Simulation summary

optB88-vdW gives a neutral vacant Bi site (site 1 of 2) in NaRuBi2O6 (R3, No. 146) (30-atom cell) a density of states within about 0.4 eV of the Fermi level of 0.512 states/eV per atom.
HSE06 predicts that Heusler YAu2In (Fm-3m) has a theoretical band gap of 0.00 eV.
HSE06 gives BeGeP2 (Fdd2, No. 43) a theoretical band gap of 1.64 eV.
rev-vdW-DF2 predicts that a 2D form of OsOCl2 (Immm, No. 71) (3 layers) has a cleavage energy of 0.31 J/m².
SOGGA11 predicts that a neutral Mn interstitial in MnI4 (P-1) (30-atom cell) has a net spin moment of the cell of 25 μB and a largest spin moment on one atom of 4.062 μB.
r2SCAN gives a S atom occupying a Te lattice site in ordered AgAlSe1.5Te0.5 (C2, No. 5) (1 in 4) a theoretical widest gap near the Fermi level of 1.733 eV and a theoretical gap between filled and empty levels of 1.733 eV.
r2SCAN+SOC predicts that ZrB12 (Fm-3m, No. 225) has a density of states within about 0.4 eV of the Fermi level of 0.096 states/eV per atom.
HSE06 predicts that Pb4CdSTe4 (R-3m, No. 166) has a theoretical band gap of 0.88 eV.
MS-B86bl predicts that the (1 1 0) ScHfCu surface (I4mm, No. 107) (11.1 Å film) has a density of states within about 0.2 eV of the Fermi level of 1.032 states/eV per atom.
LDA predicts that the (0 1 0) ordered CdSe0.5Te0.5 surface (Pmc21, No. 26) (7.7 Å film) (remark: doubtful: it includes the strain energy of another functional's geometry) has a surface energy of 0.32 J/m².
r2SCAN+D3(BJ) gives the (11-20) BaIrO3 surface (P63mc, No. 186) (11.4 Å film) (remark: doubtful) a work function of 4.21 eV.
HSE06 predicts that a neutral vacant Fe site in Na3FeF6 (P21/c, No. 14) (40-atom cell, from the pure elements) (remark: doubtful: it includes the strain energy of another functional's geometry) has a formation energy of 14.64 eV.
PBEsol gives the (1 1 0) Ru2AlSi surface (P4/mmm, No. 123) (4.1 Å film) a work function of 4.85 eV.
LDA predicts that Ir6Zn3Al2Ga (Cmmm) (remark: doubtful: it includes the strain energy of another functional's geometry) has an energy of mixing from Ir2ZnAl and Ir2ZnGa in the P4/mmm structure of -0.190 meV/atom.
LDA gives an In atom occupying a Ge lattice site (site 5 of 5) in ordered Sn0.3125Ge0.3125Si0.375 (P3m1, No. 156) (1 in 15) (remark: doubtful: it includes the strain energy of another functional's geometry) a substitution energy of 0.28 eV.
r2SCAN predicts that a Pb atom occupying a Ge lattice site (next to 3 S and 3 Te) in SnGe2STe2 (P3m1, No. 156) (1 in 8) has a lattice constant a of 4.186 Å, a lattice constant c of 11.09 Å, a mean distance from the doped site to its 6 nearest neighbours of 3.098 Å and a change in volume per atom of 2.585 %.
LDA predicts that Sr2Ga3 (Cmcm, No. 63) (remark: doubtful: it includes the strain energy of another functional's geometry) has a formation energy of -0.54 eV per atom.
PBEsol gives Pb substituting for Ga (site 2 of 5) in Ga5As4Sb (Cm) (1 in 15) (remark: doubtful) a substitution energy of 1.34 eV.
PBEsol predicts that the (11-20) ordered InP0.5As0.5 surface (P-6m2, No. 187) (9.7 Å film) has a surface energy of 0.64 J/m².
TASK gives Rb2NaHgF6 (Fm-3m, No. 225) (remark: doubtful: the average over energy may be far from the value at the Fermi level itself, and can even change the other way) a density of states within about 0.4 eV of the Fermi level of 0.525 states/eV per atom.
EV93 predicts that the (0 1 0) α-RuP4 surface (9.3 Å film) has an electron affinity of 4.40 eV.
PBEsol predicts that the (0 1 0) ordered Cd0.6Hg0.4S0.2Te0.8 surface (P1, No. 1) (9.0 Å film) has a surface energy of 0.23 J/m².
MS0 predicts that mullite-type Bi2Al4O9 (remark: doubtful: it includes the strain energy of another functional's geometry) has a formation energy of -2.61 eV per atom.
DD-r2SCANH predicts that Sn substituting for As (9-fold site) in CsRb3Cu2As2 (Pm) (25% Sn) has a theoretical widest gap near the Fermi level of 1.138 eV, a theoretical gap between filled and empty levels of 1.138 eV, a net spin moment of the cell of 1 μB and a largest spin moment on one atom of 0.174 μB.
PBEsol+U gives the (1 1 0) ordered Hg0.5Zn0.5Te surface (I-42d, No. 122) (13.4 Å film) (remark: doubtful: it includes the strain energy of another functional's geometry) a surface energy of 0.26 J/m².
LDA predicts that the (0 1 0) Ga3Al2N2Sb3 surface (Cm, No. 8) (7.7 Å film) has an ionization energy of 4.92 eV.
PBEsol gives a Sb atom occupying a Ge lattice site (site 1 of 4) in Ni6PtGe4 (P3m1, No. 156) (1 in 12) a density of states within about 0.4 eV of the Fermi level of 0.501 states/eV per atom.
r2SCAN+rVV10 gives the (10-10) Rh5Co surface (P-3m1, No. 164) (9.2 Å film) (remark: doubtful: it includes the strain energy of another functional's geometry) a surface energy of 2.86 J/m².
PBEsol predicts that the (1 0 0) SrSn2Te3 surface (Immm, No. 71) (9.1 Å film) has an electron affinity of 3.29 eV.
PBEsol gives a Cd atom occupying a Co lattice site in Heusler NbCo2Al (25% Cd) a mean distance from the doped site to its 8 nearest neighbours of 2.748 Å and a change in volume per atom of 9.871 %.
MS-B86bl predicts that the (0001) WNi3 surface (P63/mmc, No. 194) (8.4 Å film) has a work function of 5.06 eV.
PET-OMAD-S (machine-learned potential) predicts that Ru3PtZn (C2/c, No. 15) has a volume of 13.6 Å³ per atom.